formula, symmetry, case, theory, density of states within about 0.4 eV of the Fermi level [states/eV per atom]
monoclinic cuprous telluride (Cu2Te), C2/m, "point defect Bi_Te, 1 in every 8 substituted", DFT (LDA), 0.268